r2SCAN meta-GGA gives Hf₆RuSb₂ (P-62m) a plasma frequency ωp of 3.25 eV, a square root of the mean-square Fermi velocity of 3.66 ×10⁵ m/s, a ρ0λ product of 18.2 ×10⁻¹⁶ Ω m², a smallest principal plasma frequency of 1.76 eV, a plasma frequency along the direction where it is highest of 5.06 eV and a ρλ product along the best axis of 7.93 ×10⁻¹⁶ Ω m².
r2SCAN meta-GGA predicts that Fe2Co5SiB2 (P4/mbm) has a net magnetization of 1.10 μB per atom.
r2SCAN meta-GGA predicts that the 237Np Mössbauer parameters of Li₂MgNpS₄ (P2/m) has a neptunium isomer shift referenced to NpAl₂ of -5 mm/s.
r2SCAN+rVV10 predicts that CsCe₂CuSeS₃ (Cmcm) has a magnitude of CQ(Cu) of 10.4 MHz, a highest zero-field quadrupole resonance frequency of the Cu nuclei of 5.19 MHz, a Vzz(Se) of 1.23 ×10²¹ V/m² and an electric field gradient asymmetry η at the selenium nucleus of 0.88.
r2SCAN meta-GGA gives SrNi2Ir (R-3m) a Ni–Ir nearest-neighbor distance of 2.42 angstrom and a Sr–Ni nearest-neighbor distance of 2.85 angstrom.
r2SCAN meta-GGA predicts that Pd₃Cu (Imm2) has an optical reflectivity R at 450 nm of 60 %, an optical reflectivity R at 550 nm of 65 %, an optical reflectivity R at 633 nm of 64 % and an optical reflectivity R at 650 nm of 64 %.
r2SCAN+rVV10 predicts that C₁₁H₁₂Cl₂N₂S₂ (Fdd2) has an electron effective mass me* along the a direction of 7.0 m_0, a b-axis electron effective mass of 7.5 m_0 and a me* along c of 29 m_0.
r2SCAN meta-GGA gives Y₂PtCu₃Al₄ (P-4m2) a ΔEf of -0.63 eV/atom.
r2SCAN meta-GGA gives RaNiIO₆ (P312) a Ni magnetic moment of 0.87 μB.
r2SCAN meta-GGA gives Pt₅GaAl₂ (Pbam) an imaginary dielectric function ε2 (interband only) at 3 eV of 13 and an imaginary dielectric function ε2 (interband only) at 5 eV of 7.4.
r2SCAN+rVV10 gives In2GaAlS4 (I-4) a cell volume per atom of 24.1 A^3/atom.
r2SCAN meta-GGA predicts that Ba2Ir3As4 (Fmmm) has an imaginary dielectric function ε2 (interband only) at 0.5 eV of 5.7, an imaginary dielectric function ε2 (interband only) at 0.75 eV of 1.9, an imaginary dielectric function ε2 (interband only) at 1 eV of 3.9, an imaginary dielectric function ε2 (interband only) at 1.25 eV of 4.0, an imaginary dielectric function ε2 (interband only) at 1.5 eV of 4.5 and an imaginary dielectric function ε2 (interband only) at 2 eV of 12.
r2SCAN+U predicts that MnGaNbO₆ (P4₂nm) has a slope of Eg versus pressure of 22.0 meV/GPa, a computed slope of Eg versus the natural logarithm of volume of -5.00 eV, a computed direct band gap deformation potential ∂Eg,dir/∂ln V of -5.00 eV, a relative change in magnetic moment per unit volumetric strain, (dM/M)/(dV/V) of 0.53 and a B of 227 GPa.
r2SCAN meta-GGA predicts that Mg8Pd2Zn (Cm) has an optical reflectivity R at 450 nm of 75 %, an optical reflectivity R at 550 nm of 77 %, an optical reflectivity R at 633 nm of 76 % and an optical reflectivity R at 650 nm of 75 %.
r2SCAN meta-GGA gives Ca₃Cu₂Sn₃ (C2/m) an optical reflectivity R at 450 nm of 50 %, an optical reflectivity R at 550 nm of 51 %, an optical reflectivity R at 633 nm of 61 % and an optical reflectivity R at 650 nm of 62 %.
r2SCAN+rVV10 gives NaNp2Br8 (P-1) a cell volume per atom of 32.5 A^3/atom.
r2SCAN+U+rVV10 gives K3MnIn3Br8 (R-3m) a mean Mn spin magnetic moment including the spin polarization it induces of 5 μB.
r2SCAN meta-GGA predicts that YNi₁₁Si (C2/m) has an Y 4d PDOS at EF (states/eV/Y atom) of 0.26, a Ni 3d PDOS at EF (states/eV/Ni atom) of 1.08 and a Si 3p PDOS at EF (states/eV/Si atom) of 0.26.
r2SCAN meta-GGA predicts that CaCu₂In₂ (C2/m) has a width of the hyperbolic frequency range of 0.00 eV and a mean interband ε″ (800–2500 nm) of 33.
r2SCAN meta-GGA predicts that SrIrIn₃Ga (Pmma) has an average volume of strontium atoms by Bader partitioning of 20.0 Å³, an average volume of iridium atoms by Bader partitioning of 24.4 Å³, an average volume of indium atoms by Bader partitioning of 24.6 Å³ and an average volume of gallium atoms by Bader partitioning of 20.8 Å³.
r2SCAN meta-GGA gives Sc₆ZrSn (P4/mmm) a Sc–Zr nearest-neighbor distance of 3.18 angstrom, a nearest-neighbour Sc–Sc distance of 3.20 angstrom and a Sc–Sn nearest-neighbor distance of 3.25 angstrom.
r2SCAN meta-GGA predicts that PtCu₂Sn₄ (R-3m) has a width of the hyperbolic frequency range of 0.00 eV and a mean interband ε″ (800–2500 nm) of 36.
HSE06 hybrid DFT predicts that Li₄FePtO₆ (C2) has a computed smallest direct gap of 0.42 eV.
r2SCAN meta-GGA predicts that Pd₃CuAg₂ (P-3m1) has a Vzz(Cu) of -1.92 ×10²¹ V/m², an electric field gradient asymmetry η at the copper nucleus of 0.00, a magnitude of CQ(Cu) of 10.2 MHz, a highest zero-field quadrupole resonance frequency of the Cu nuclei of 5.11 MHz, a Vzz(Ag) of -2.97 ×10²¹ V/m² and an electric field gradient asymmetry η at the silver nucleus of 0.00.
r2SCAN shifted to the HSE06 gap gives PbTiO₃ (R-3c) a zero-frequency electronic refractive index of 2.61, a clamped-ion dielectric permittivity ε(∞) of 6.82, a refractive index at 589 nm of 2.76, a zero-frequency electronic birefringence Δn(0) of 0.006, a Δn(589 nm) of 0.008 and a photon energy hν at the 1 per micron onset of direct absorption of 3.31 eV. When PbTiO3 (P4mm) is measured, the electronic permittivity is 7 (300 K). When PbTiO3 (tetragonal, P4mm) is measured, the refractive index is 2.75 (at 589 nm).
r2SCAN+rVV10 shifted to the HSE06 gap gives C12H16N2O2S (P-1) a zero-frequency electronic refractive index of 1.71, a clamped-ion dielectric permittivity ε(∞) of 2.93, a refractive index at 589 nm of 1.74, a zero-frequency electronic birefringence Δn(0) of 0.117, a Δn(589 nm) of 0.134 and an Abbe coefficient of 30.
HSE06 hybrid DFT gives KSnVO₅ (C2/c) a computed smallest direct gap of 3.84 eV, a computed E_gap with SO coupling of 3.81 eV and a computed spin-orbit-corrected direct band-gap energy of 3.84 eV.
r2SCAN+rVV10 predicts that Ba2CuSe2I2 (I4/mmm) has a density of states at the Fermi energy including spin-orbit interaction of 0.17 per eV per atom.
r2SCAN meta-GGA predicts that Nb5C2 (C2/c) has an optical reflectivity R at 450 nm of 50 %, an optical reflectivity R at 550 nm of 53 %, an optical reflectivity R at 633 nm of 54 % and an optical reflectivity R at 650 nm of 55 %.
r2SCAN meta-GGA predicts that Zr₂Ti₄Ga₃N₃ (C2/c) has an average partial charge on zirconium by Bader partitioning of 1.52 e, an average partial charge on titanium by Bader partitioning of 1.44 e, an average partial charge on gallium by Bader partitioning of -1.04 e and an average partial charge on nitrogen by Bader partitioning of -1.90 e.
r2SCAN meta-GGA gives LaYRu₂Sn₂ (Cm) (remark: metallic, and in good metals electrons carry most of the heat) a B/G ratio of 2.02, a longitudinal wave speed cL of 4.03 km s⁻¹, a transverse sound velocity of 2.20 km s⁻¹, a Debye-averaged speed of sound of 2.45 km s⁻¹, a Debye temperature of 256 K and a κL,min of 0.57 W/m·K.
r2SCAN+rVV10 gives Ba2CaYTe4 (P2/m) an imaginary dielectric function ε2 (interband only) at 0.5 eV of 0.27, an imaginary dielectric function ε2 (interband only) at 0.75 eV of 1.8, an imaginary dielectric function ε2 (interband only) at 1 eV of 0.72, an imaginary dielectric function ε2 (interband only) at 1.25 eV of 0.44, an imaginary dielectric function ε2 (interband only) at 1.5 eV of 0.38 and an imaginary dielectric function ε2 (interband only) at 2 eV of 0.35.